CsPuS<sub>2</sub>O<sub>8</sub> (space group R-3) by r²SCAN+U -> 3p orbital population per S atom (occupied states) 1.2, band center ε_3p − E<sub>VBM</sub> of occupied S states -7.92 eV, 2p orbital population per O atom (occupied states) 4.8, band center ε_2p − E<sub>VBM</sub> of occupied O states -4.59 eV
SnHgAg<sub>2</sub>Te<sub>4</sub> (space group I-42m) by r²SCAN+rVV10 -> 5p orbital population per Sn atom (occupied states) 2.2, 5s orbital population per Te atom (occupied states) 1.8, tellurium 5s band centre (filled states only, Fermi level at zero) -11.48 eV, 5p orbital population per Te atom (occupied states) 4.6, tellurium 5p band centre (filled states only, Fermi level at zero) -2.76 eV
Zr<sub>11</sub>Sb<sub>18</sub> (space group I-42d) by DFT-r2SCAN -> 4d orbital population per Zr atom (occupied states) 3.2, zirconium 4d band centre (filled states only, Fermi level at zero) -2.40 eV, 5s orbital population per Sb atom (occupied states) 1.6, antimony 5s band centre (filled states only, Fermi level at zero) -9.74 eV, 5p orbital population per Sb atom (occupied states) 3.4, antimony 5p band centre (filled states only, Fermi level at zero) -3.27 eV
Zn<sub>2</sub>AgTe<sub>3</sub> (space group Cc) by r²SCAN+rVV10 -> 4d orbital population per Ag atom (occupied states) 9.8, silver 4d band centre (filled states only, Fermi level at zero) -3.98 eV, 3d orbital population per Zn atom (occupied states) 10, zinc 3d band centre (filled states only, Fermi level at zero) -6.81 eV, 5s orbital population per Te atom (occupied states) 1.9, tellurium 5s band centre (filled states only, Fermi level at zero) -11.05 eV
Rh<sub>6</sub>NiCr<sub>5</sub> (space group Immm) by DFT-r2SCAN -> 3d orbital population per Cr atom (occupied states) 4.9, chromium 3d band centre (filled states only, Fermi level at zero) -1.99 eV, 3d orbital population per Ni atom (occupied states) 8.8, nickel 3d band centre (filled states only, Fermi level at zero) -1.90 eV, 4d orbital population per Rh atom (occupied states) 8.3, rhodium 4d band centre (filled states only, Fermi level at zero) -2.89 eV
CrCoRh2 (space group Pmmm) by DFT-r2SCAN -> 3d orbital population per Cr atom (occupied states) 4.9, chromium 3d band centre (filled states only, Fermi level at zero) -2.12 eV, 3d orbital population per Co atom (occupied states) 7.6, cobalt 3d band centre (filled states only, Fermi level at zero) -2.91 eV, 4d orbital population per Rh atom (occupied states) 8.3, rhodium 4d band centre (filled states only, Fermi level at zero) -2.87 eV
PbMn3(BO3)4 (space group R32) by r²SCAN+U -> 6s orbital population per Pb atom (occupied states) 1.9, lead 6s band centre (filled states only, Fermi level at zero) -5.73 eV, 6p orbital population per Pb atom (occupied states) 0.8, lead 6p band centre (filled states only, Fermi level at zero) -4.83 eV, 3d orbital population per Mn atom (occupied states) 4.8, manganese 3d band centre (filled states only, Fermi level at zero) -4.60 eV
C<sub>12</sub>H<sub>36</sub>AgBiI<sub>12</sub>N<sub>4</sub> (space group P-1) by r²SCAN+rVV10 -> 5p orbital population per I atom (occupied states) 5.3, band center ε_5p − E<sub>VBM</sub> of occupied I states -1.66 eV
InIrTiMg (space group P4mm) by DFT-r2SCAN -> 5p orbital population per In atom (occupied states) 2.7, indium 5p band centre (filled states only, Fermi level at zero) -3.22 eV
Cs<sub>2</sub>Co(SO<sub>4</sub>)<sub>2</sub>·6H<sub>2</sub>O (space group P2<sub>1</sub>/c) by r²SCAN+U -> 3p orbital population per S atom (occupied states) 1.2, band center ε_3p − E<sub>VBM</sub> of occupied S states -6.20 eV, 2p orbital population per O atom (occupied states) 5.0, band center ε_2p − E<sub>VBM</sub> of occupied O states -3.64 eV
C17H15CdNO6 (space group No. 15) by r²SCAN+rVV10 -> 2p orbital population per C atom (occupied states) 2.7, band center ε_2p − E<sub>VBM</sub> of occupied C states -4.80 eV, 2p orbital population per O atom (occupied states) 4.7, band center ε_2p − E<sub>VBM</sub> of occupied O states -2.97 eV
BiNiNpO6 (space group P-31c) by r²SCAN+U -> 6s orbital population per Bi atom (occupied states) 1.8, band center ε_6s − E<sub>VBM</sub> of occupied Bi states -8.36 eV, 6p orbital population per Bi atom (occupied states) 1.1, band center ε_6p − E<sub>VBM</sub> of occupied Bi states -4.37 eV, 3d orbital population per Ni atom (occupied states) 8.2, band center ε_3d − E<sub>VBM</sub> of occupied Ni states -3.10 eV